Calculated properties

Calculations on silver in an interstitial position in alpha-quartz silicon(IV) oxide (space group P3221) (charge 0, spin 1/2, about C2 symmetry, nucleus: O with 2 Si at 1.62 to 1.63 Å, 2.96 Å from the atom with the most spin, mean of 2 alike) with hybrid DFT (HSE06) (remark: this charge is never the stable one) yield a ¹⁷O principal hyperfine coupling constant (smallest in magnitude) of -12.3 MHz, a principal component of A(¹⁷O) with the second-largest magnitude of -12.4 MHz, a ¹⁷O HFC principal value Aii (greatest in magnitude) of -14.7 MHz and a core contribution to the ¹⁷O Fermi contact term of 0.25 MHz.
With hybrid DFT (HSE06), we obtain for a tin atom occupying a hafnium lattice site adjacent to a missing oxygen atom in monoclinic hafnium(IV) oxide (charge -1, spin 1/2, on the O site with 3 Hf at a mean 2.08 Å, about C1 symmetry, nucleus: O with 3 Hf at 2.09 to 2.14 Å and 1 Sn at 2.44 Å, 2.44 Å from the atom with the most spin) a ¹⁷O principal hyperfine coupling constant (smallest in magnitude) of -56.5 MHz, a principal component of A(¹⁷O) with the second-largest magnitude of -56.7 MHz, a ¹⁷O HFC principal value Aii (greatest in magnitude) of -76.5 MHz and a core contribution to the ¹⁷O Fermi contact term of 4.42 MHz.